Computed values

* cubic boron monoarsenide [F-43m], interstitial Ag atom: DFT (r2SCAN) Bader charge of the Ag atom in charge state +1 0.21 e
* NH adlayer on the Ir(100) surface, simulation cell of 1.19 nm² in the surface plane: RPBE//rev-vdW-DF2 (remark: the surface itself rearranges; lies above a mixture of thinner and denser layers in rev-vdW-DF2) mean formation energy per adsorbate at 9.2 per nm², against NH₃(g) and H₂(g) 0.69 eV
* clean AlN(10-10), Cl atom (in Cl4Si2; bonded to Si, and to Al of the surface; one of 2 alike) of reacted Si2Cl6 (split into Cl4Si2 (on Al and N) and 2 × Cl (on Al)), adsorbed at a surface density of 1.08 × 10¹⁴ per cm²: HSE06 ΔSCF on r²SCAN+rVV10 geometries (remark: not checked against measurements; other products may be lower) Cl 2p3/2 BE shift (reference: Cl attached to Si in Si₂Cl₆ vapor) -0.99 eV
* vertically stacked bilayer of HfSSe over GaSe (HfSSe ordered Se-Hf-S from below) in AbbA AcB stacking, registry given bottom first, anions in caps, strained to a shared lattice constant a: rev-vdW-DF2 (remark: not checked against measurements) potential step ΔV (upper minus lower vacuum) -56.8 mV
* amorphous SiO2 with 4.1 OH per nm², etch step (*O)2SiF(OH) + HCl(g) → (*O)2SiClF + H2O(g) (HCl replacing OH), at a site where one Si atom starts bonded to F at 1.59, O at 1.59, O at 1.61, O at 1.63 Å, 1.45 nm² cell: HSE06-D3(BJ)//r²SCAN+rVV10 (remark: r2SCAN+rVV10 missed its lab check on barriers; one patch of a glass that a learned potential made; one site of one small amorphous model; the reference surface relaxed to a lower form; the surface is metastable, as it has a lower form) intrinsic activation energy (relative to the adsorbed reactant) 0.94 eV
* V_O with added N near the a-SiO₂/a-InGaZnO₄ interface, d_int = 5.6 Å (in a-SiO₂, from interface #1): hybrid DFT (HSE06) (remark: one site in one model; this method missed its lab check) defect level (+2/0) above EV of a-InGaZnO₄ 1.36 eV
* atomic Cl adsorbed on Ni-terminated δ-Ni2Si(100) (axes b < a < c) precovered with 13.4 Si per nm², 1.05 nm² cell: r²SCAN+rVV10//rev-vdW-DF2 (remark: the same calculation in rev-vdW-DF2 missed its lab check on clean surfaces; the surface itself rearranges) adsorption energy, with more negative values meaning stronger binding -4.16 eV, shift in adsorption energy vs. the clean surface (positive if weaker) -0.48 eV
* aqueous acid attack by H₃O⁺ on cluster-modeled GeO₂ (Ge(OH)₃-OGe(OH)₃) with hydrolytic Ge-O bond rupture, no extra explicit H2O, [etchant] = 1 M, associative mechanism: PBE0-D3(BJ)/SMD//B3LYP-D4 (remark: this method missed its lab check; with so few waters the barrier may be far off) Gibbs free energy of activation ΔG‡ at 25 °C for the greatest climb from the reactants or any previously reached minimum 66.3 kJ mol⁻¹, log10 of the per-bond transition state theory rate in s⁻¹ at 25 °C in 1 M etchant 1.2
* zirconium orthosilicate [I4₁/amd], substitutional K impurity at the Si site: hybrid DFT (HSE06) shortest K–O bond length, q = -1 2.28 Å, K off-site displacement, q = -1 0.93 Å, shortest K–O bond length, q = -3 2.19 Å, K off-site displacement, q = -3 1.04 Å
* corundum (aluminium oxide), pair made of a substitutional C impurity at the O site and a substitutional Mg impurity at the Al site, charge -1, spin 1, about C1 symmetry, nucleus: O with 4 Al at 1.85 to 2.00 Å, 2.66 Å from the atom with the most spin: r²SCAN on HSE06 geometries ¹⁷O nuclear quadrupole coupling e²Qq/h 2.51 MHz, net spin within the atom's Voronoi cell 0.045 electrons
* elemental silicon, pair made of Bi on a lattice site and interstitial Si, total magnetic moment 1 μB for q = +2 and 0 μB for q = +1, metastable configuration at q = +1: DFT (r2SCAN) (remark: one charge is never the lowest (negative U); it has rearranged away from the named sites; the pair isn't bound at some charges) configuration-coordinate difference ΔQ between the q = +2 and q = +1 equilibrium geometries 2.86 amu^½ Å, maximum atomic displacement between charge states +2 and +1 0.49 Å
* amorphous In-Zn oxide (In:Zn = 1:5), O atom (neighbours Zn at 1.90 Å (which has 4 O), Zn at 1.92 Å (4 O), Zn at 2.00 Å (3 O), Zn at 2.00 Å (4 O); 2.61 Å from the defect) at an O vacancy (charge 0; the missing O was bonded to 4 Zn; nearest metals Zn at 1.6 Å, Zn at 1.7 Å, Zn at 1.8 Å, Zn at 2.5 Å and In at 3.0 Å): r²SCAN with half a core hole (remark: such values missed their lab check; a learned potential made the glass; it may ionize in a larger cell) O K-edge absorption onset shift relative to the same atom without the defect 0.00 eV, O K-edge NEXAFS centroid shift referenced to the same atom without the defect -0.24 eV
* outward diffusion of N at the Al-terminated γ-TiAl(110) surface, indices of the four-atom cell, 1.5 N atoms/nm², from its most stable site 2.15 to 5 Å deep to that up to 2.15 Å deep: r²SCAN+rVV10 + harmonic transition-state theory on rescaled rev-vdW-DF2 geometries and vibrations (remark: not checked against measurements; the slab may have a lower magnetic state) rate constant at 200 °C expressed as log₁₀(k/s⁻¹) -11.9, rate constant at 300 °C expressed as log₁₀(k/s⁻¹) -7.6, rate constant at 400 °C expressed as log₁₀(k/s⁻¹) -4.5
* HfZrO4 [Pc], Y on Zr's site next to interstitial H, polar orthorhombic phase, Hf and Zr in alternate (001) planes, charge -1, spin 1/2, about C1 symmetry, nucleus: Zr with 7 O at 2.05 to 2.25 Å, 3.53 Å from the atom with the most spin: hybrid DFT (HSE06) (remark: this charge is never the stable one) net spin within the atom's Voronoi cell 0.017 electrons, PAW-sphere s spin population of the atom 0.004 electrons, d-projected spin magnetization within the atom's PAW sphere 0.014 electrons
* reactant complex (RC) for the ligand-exchange reaction TaH₂(CH₃O)₃ + BH₃ → TaH₃(CH₃O)₂ + BH₂OCH₃ in the gas phase, 2S+1 = 1: ωB97X-D3(BJ) d(Ta–O) for the bond broken by the reaction 1.89 Å, bond order (Mayer) of the Ta–O bond broken on going from reactants to products 1.15, d(B–H) for the bond broken by the reaction 1.29 Å, bond order (Mayer) of the B–H bond broken on going from reactants to products 0.54, Ta–H separation for the bond created by the reaction 1.97 Å, MBO(Ta–H) for the bond formed during the reaction 0.38
* Si2CN4 [Aea2], vanadium (V, which isn't a vacancy) on Si's site: hybrid DFT (HSE06) (remark: this method missed its lab check) most positive thermodynamically stable charge state 1 e